DFT results

r2SCAN+rVV10 gives wurtzite AlN:In with 25% cation substitution and In columns running along the c axis (σ = 0, Al₃₆In₁₂N₄₈ supercell, monodomain) a clamped-ion piezoelectric constant e33 of -0.54 C/m², an internal-strain part of the piezoelectric constant e33 of 1.93 C/m² and a clamped-ion elastic constant C33 of 437 GPa.
r2SCAN+rVV10 predicts that scandium-doped wurtzite AlN (41.7% of cation sites) (zero pressure, one Al₂₈Sc₂₀N₄₈ SQS, single-domain state) (remark: functionals disagree widely) has a clamped-ion piezoelectric constant e33 of -0.50 C/m² and an internal-strain part of the piezoelectric constant e33 of 3.38 C/m².
r2SCAN+rVV10 predicts that polar orthorhombic (Pca21) ZrO₂ with Ca on 3.12% of the cation sites and compensating vacancies on 1.56% of the O sites ((111)-oriented film, ε = 0% (biaxial), one Zr₃₁CaO₆₃ special quasirandom structure, monodomain, x1 along the long cell axis, x3 along P referenced to fluorite) has a clamped-ion piezoelectric constant e33 of 0.61 C/m², an internal-strain part of the piezoelectric constant e33 of -2.10 C/m² and a clamped-ion elastic constant C33 of 415 GPa.
r2SCAN+rVV10 predicts that polar orthorhombic (Pca21) Hf₀.₅Zr₀.₅O₂ with Al on 6.25% of the cation sites and compensating vacancies on 1.56% of the O sites ((001)-oriented film, ε = -1% (biaxial), one Hf₁₅Zr₁₅Al₂O₆₃ special quasirandom structure, monodomain, x1 along the long cell axis, x3 along P referenced to fluorite) has a clamped-ion piezoelectric constant e33 of 0.59 C/m², an internal-strain part of the piezoelectric constant e33 of -1.74 C/m² and a clamped-ion elastic constant C33 of 459 GPa.
r2SCAN+rVV10 gives polar orthorhombic (Pca21) HfO2 with Ce on 6.25% of the cation sites ((001) film at -1% biaxial strain, one quasi-random Hf30Ce2O64 cell, single domain, axis 1 the long one and 3 along the polarization as counted from fluorite) a clamped-ion piezoelectric constant e33 of 0.65 C/m², an internal-strain part of the piezoelectric constant e33 of -1.85 C/m² and a clamped-ion elastic constant C33 of 455 GPa.
r2SCAN+rVV10 predicts that wurtzite Al₀.₇₅Sc₀.₂₅N co-doped with Be on 2.08% of cation sites and O on 2.08% of anion sites (zero pressure, one Al₃₅Sc₁₂BeN₄₇O SQS, single-domain state) has a clamped-ion piezoelectric constant e33 of -0.50 C/m², an internal-strain part of the piezoelectric constant e33 of 2.77 C/m² and a clamped-ion elastic constant C33 of 386 GPa.
r2SCAN+rVV10 gives AlN (wurtzite), Ca content 16.7% and Zr content 16.7% of cation sites ((0001) film, biaxial strain ε = -3%, one Al₃₂Ca₈Zr₈N₄₈ quasirandom cell, no domain walls) a clamped-ion piezoelectric constant e33 of -0.69 C/m², an internal-strain part of the piezoelectric constant e33 of 1.78 C/m² and a clamped-ion elastic constant C33 of 407 GPa.
r2SCAN+rVV10 predicts that wurtzite AlN with Ca on 8.33% of the cation sites and Zr on 8.33% of the cation sites ((0001) film at +2% biaxial strain, one quasi-random Al40Ca4Zr4N48 cell, single domain) has a clamped-ion piezoelectric constant e33 of -0.37 C/m², an internal-strain part of the piezoelectric constant e33 of 2.60 C/m² and a clamped-ion elastic constant C33 of 387 GPa.
r2SCAN+rVV10 gives wurtzite GaN with Li on 4.17% of the cation sites and Zr on 8.33% of the cation sites (stress-free, one quasi-random Ga42Zr4Li2N48 cell, single domain) a clamped-ion piezoelectric constant e33 of -0.90 C/m², an internal-strain part of the piezoelectric constant e33 of 1.99 C/m² and a clamped-ion elastic constant C33 of 425 GPa.
r2SCAN+rVV10 predicts that wurtzite AlN with oxygen substituted on 6.25% of anion sites and a compensating cation-vacancy concentration of 2.08% of cation sites ((0001) film at +2% biaxial strain, Al47N45O3 cell, single domain) has a clamped-ion piezoelectric constant e33 of -0.32 C/m², an internal-strain part of the piezoelectric constant e33 of 2.20 C/m² and a clamped-ion elastic constant C33 of 421 GPa.
r2SCAN+rVV10 predicts that Zr-doped wurtzite Zn₀.₆₇Mg₀.₃₃O with Zr on 4.17% of cation sites and charge-compensating vacancies on 4.17% of cation sites (zero pressure, one Zn₂₈Mg₁₆Zr₂O₄₈ SQS, single-domain state) has a clamped-ion piezoelectric constant e33 of -0.36 C/m², an internal-strain part of the piezoelectric constant e33 of 2.15 C/m² and a clamped-ion elastic constant C33 of 272 GPa.
r2SCAN+rVV10 gives beryllium-doped wurtzite ZnO (8.33% of cation sites) ((0001) film, biaxial strain ε = -1%, one Zn₄₄Be₄O₄₈ quasirandom cell, no domain walls) a clamped-ion piezoelectric constant e33 of -0.70 C/m², an internal-strain part of the piezoelectric constant e33 of 1.86 C/m² and a clamped-ion elastic constant C33 of 343 GPa.
r2SCAN+rVV10 predicts that wurtzite GaN with La on 8.33% of the cation sites ((0001) film at -1% biaxial strain, one quasi-random Ga44La4N48 cell, single domain) has a clamped-ion piezoelectric constant e33 of -0.97 C/m², an internal-strain part of the piezoelectric constant e33 of 1.76 C/m² and a clamped-ion elastic constant C33 of 426 GPa.
r2SCAN+rVV10 gives wurtzite Al₀.₇₅Sc₀.₂₅N with oxygen substituted on 6.25% of anion sites and a compensating cation-vacancy concentration of 2.08% of cation sites ((0001) film, biaxial strain ε = -3%, one Al₃₅Sc₁₂N₄₅O₃ quasirandom cell, no domain walls) a clamped-ion piezoelectric constant e33 of -0.65 C/m², an internal-strain part of the piezoelectric constant e33 of 1.99 C/m² and a clamped-ion elastic constant C33 of 436 GPa.
r2SCAN+rVV10 predicts that Pca21-phase ZrO₂ doped with 6.25% Al and 6.25% Y (cation-site basis) and containing 3.12% compensating O vacancies (O-site basis) (zero stress, single Zr₂₈Al₂Y₂O₆₂ SQS, single domain, axis 1 ∥ long axis, axis 3 ∥ P (fluorite reference)) (remark: a more distorted form of the stress-free polar phase is lower) has a clamped-ion piezoelectric constant e33 of 0.57 C/m², an internal-strain part of the piezoelectric constant e33 of -2.52 C/m² and a clamped-ion elastic constant C33 of 410 GPa.
r2SCAN+rVV10 predicts that GaN (wurtzite), Zn content 8.33% and Zr content 8.33% of cation sites ((0001) film, biaxial strain ε = 0%, one Ga₄₀Zn₄Zr₄N₄₈ quasirandom cell, no domain walls) has a clamped-ion piezoelectric constant e33 of -0.92 C/m², an internal-strain part of the piezoelectric constant e33 of 2.12 C/m² and a clamped-ion elastic constant C33 of 427 GPa.
r2SCAN+rVV10 predicts that polar orthorhombic (Pca21) HfO₂ with Mg on 3.12% of the cation sites and compensating vacancies on 1.56% of the O sites ((111)-oriented film, ε = -3% (biaxial), one Hf₃₁MgO₆₃ special quasirandom structure, monodomain, x1 along the long cell axis, x3 along P referenced to fluorite) has a clamped-ion piezoelectric constant e33 of 0.58 C/m², an internal-strain part of the piezoelectric constant e33 of -2.51 C/m² and a clamped-ion elastic constant C33 of 482 GPa.
r2SCAN+rVV10 gives AlN (wurtzite), Mg content 4.17% and Zr content 4.17% of cation sites (zero pressure, one Al₄₄Mg₂Zr₂N₄₈ SQS, single-domain state) a clamped-ion piezoelectric constant e33 of -0.45 C/m², an internal-strain part of the piezoelectric constant e33 of 2.17 C/m² and a clamped-ion elastic constant C33 of 449 GPa.
r2SCAN+rVV10 gives scandium-doped wurtzite GaN (4.17% of cation sites) (zero pressure, one Ga₄₆Sc₂N₄₈ SQS, single-domain state) a clamped-ion piezoelectric constant e33 of -0.88 C/m², an internal-strain part of the piezoelectric constant e33 of 1.75 C/m² and a clamped-ion elastic constant C33 of 451 GPa.
r2SCAN+rVV10 predicts that polar orthorhombic (Pca21) HfO₂ with Nd on 6.25% of the cation sites and compensating vacancies on 1.56% of the O sites ((001)-oriented film, ε = -2% (biaxial), one Hf₃₀Nd₂O₆₃ special quasirandom structure, monodomain, x1 along the long cell axis, x3 along P referenced to fluorite) has a clamped-ion piezoelectric constant e33 of 0.62 C/m², an internal-strain part of the piezoelectric constant e33 of -1.63 C/m² and a clamped-ion elastic constant C33 of 458 GPa.
r2SCAN+rVV10 gives Pca21-phase HfO₂ with silicon on 3.12% of its cation sites and charge-uncompensated vacancies on 1.56% of its O sites (zero stress, single Hf₃₁SiO₆₃ SQS, single domain, axis 1 ∥ long axis, axis 3 ∥ P (fluorite reference)) a clamped-ion piezoelectric constant e33 of 0.59 C/m², an internal-strain part of the piezoelectric constant e33 of -2.10 C/m² and a clamped-ion elastic constant C33 of 453 GPa.
r2SCAN+rVV10 gives the polar Pca2₁ phase of HfO₂ with 6.25 cat.% Si ((111)-oriented film, ε = +2% (biaxial), one Hf₃₀Si₂O₆₄ special quasirandom structure, monodomain, x1 along the long cell axis, x3 along P referenced to fluorite) (remark: the polar phase is strongly distorted) a clamped-ion piezoelectric constant e33 of 0.43 C/m², an internal-strain part of the piezoelectric constant e33 of -2.70 C/m² and a clamped-ion elastic constant C33 of 455 GPa.